DFT results

Zr4CoAu (I422), +3.6% shear strain between [100] and [001] / DFT-PBE / mean distance to the nearest neighbour: 2.761 Å / shortest distance from Au to its first shell of neighbours: 2.672 Å / longest distance from Au to its first shell of neighbours: 2.872 Å
Al2S2Te (I41md), on the lattice of Ga2S2Te / DFT-r2SCAN / mean distance to the nearest neighbour: 2.340 Å / mean distance from the Al site to its 4 nearest neighbours: 2.370 Å